Simulation summary

When the etch step (*Ge)GeI3 + I(g) → *Ge• + GeI4(g) (I• breaking the last Ge-Ge back bond) on Ge(111) whose top-layer Ge atoms each carry one H (1.25 nm² cell) is calculated with r²SCAN+rVV10 (remark: other bonds change too), the change in zero-point energy from the adsorbed state to the transition state is -0.01 eV.
We ran r²SCAN+rVV10 on the reaction O-Mg(C5H5)* + H2 → O-MgH* + CpH (co-reactant's ligand exchange; following O-H* + MgCp2 → O-Mg(C5H5)* + CpH; the grafted Mg is bonded to one O and one OH of the surface) on α-cristobalite SiO2(101) with 4.9 single silanols per nm² (1.63 nm² cell) and found that its ΔZPE‡ relative to the adsorbed pre-reaction complex is 0.00 eV, its zero-point energy of the transition state relative to that of the isolated reactants is 0.08 eV, its ΔZPE of adsorption prior to reaction is 0.08 eV and its ZPE contribution to ΔE_rxn (separated products relative to separated reactants) is 0.16 eV.